Computed values

## LiAg3I4 in I-42m
DFT (r2SCAN) results
remark: without LO-TO splitting
highest optical phonon frequency at Γ: 271 cm-1